Computed values

- ordered Al0.25In0.75N [Amm2]: DFT-r2SCAN average distance between In and its 4 nearest neighbours 2.154 angstrom
- Al2 As2 Ga1 In3 Sb4 [P1]: DFT-r2SCAN average distance between In and its 4 nearest neighbours 2.755 angstrom
- Al1 Ga4 In1 S5 Se1 [Cm]: HSE06+D3 average distance between In and its 4 nearest neighbours 2.552 angstrom, average distance between Al and its 4 nearest neighbours 2.398 angstrom
- As2 Ga1 In2 P1 [Pm]: DFT-r2SCAN average distance between In and its 4 nearest neighbours 2.596 angstrom, average distance between Ga and its 4 nearest neighbours 2.469 angstrom
- InAl2P3 [Cc]: DFT-HSE06 average distance between In and its 4 nearest neighbours 2.540 angstrom
- In3 Te4 Tl1 Zr1 [P-1]: DFT-r2SCAN average distance between In and its 4 nearest neighbours 3.249 angstrom
- ordered In0.125Ga0.625Al0.25As [C2]: DFT-HSE06 average distance between In and its 4 nearest neighbours 2.601 angstrom, average distance between Ga and its 4 nearest neighbours 2.469 angstrom
- ordered Al0.8In0.2As0.4Sb0.6 [Cm]: DFT-r2SCAN average distance between In and its 4 nearest neighbours 2.700 angstrom, average distance between Al and its 4 nearest neighbours 2.608 angstrom